Computed values

GeSSe in No. 164, neutral S on the Ge site (next to 6 Se), relative to the pure elements, supercell of 54 atoms
functional: vdW-DF-cx
remark: doubtful: it includes the strain energy of another functional's geometry
defect formation enthalpy ΔH_f: 0.76 eV

Zr3NbO8 in Pmm2, neutral Zr vacancy (site 2 of 2), 24-atom cell, from the pure elements
functional: PW91
remark: doubtful: it includes the strain energy of another functional's geometry
defect formation enthalpy ΔH_f: 9.01 eV

rock-salt hafnium(III) nitride, neutral N vacancy, 32-atom cell, Hf-rich growth conditions
functional: DFT (PBEsol)
defect formation enthalpy ΔH_f: -0.38 eV

Nb2CAl MAX phase in No. 194, neutral Nb vacancy, relative to the pure elements, supercell of 32 atoms
functional: r2SCAN meta-GGA
defect formation enthalpy ΔH_f: 4.10 eV

GeSi3 in C2, neutral Si-on-Ge antisite, 24-atom cell, Si-rich
functional: SevenNet-l3i5 (machine-learned potential)
defect formation enthalpy ΔH_f: 0.40 eV

aluminium orthophosphate in No. 82, neutral Al on the P site, 30-atom supercell at -1% equibiaxial strain parallel to (001), pure elements as reservoirs
functional: DFT-LDA
remark: doubtful: it includes the strain energy of another functional's geometry
defect formation enthalpy ΔH_f: 4.55 eV

alpha-elemental boron, neutral vacancy (7-fold site), relative to the pure elements, supercell of 48 atoms
functional: PET-MAD-S 1.6+D3(BJ) (machine-learned potential)
defect formation enthalpy ΔH_f: 2.96 eV

Mo in Im-3m, neutral O interstitial, 54-atom cell, from the pure elements
functional: r2SCAN meta-GGA
remark: doubtful
defect formation enthalpy ΔH_f: -0.10 eV

PtTe in R-3m, neutral Pt interstitial, 28-atom cell, Te-rich
functional: DFT (PBE)
remark: doubtful: it includes the strain energy of another functional's geometry
defect formation enthalpy ΔH_f: 1.51 eV

Cd3S2Se in Cm, neutral Se vacancy (site 1 of 2), 36-atom cell, from the pure elements
functional: WC
remark: doubtful: it includes the strain energy of another functional's geometry
defect formation enthalpy ΔH_f: 2.50 eV

InGa5P5Sb in No. 156, neutral P on the Ga site (site 4 of 5), relative to the pure elements, supercell of 36 atoms
functional: PET-OMat-S (machine-learned potential)
defect formation enthalpy ΔH_f: 2.36 eV

Al4PAs3 in Amm2, neutral P interstitial, 64-atom cell, from the pure elements
functional: r2SCAN meta-GGA
defect formation enthalpy ΔH_f: 3.07 eV